Simulation summary

DFT-r2SCAN predicts that a substitutional P impurity at the Al site (PAl) in aluminum arsenide (charge +2) has an off-centre shift of phosphorus relative to the lattice site of 0.00 Å.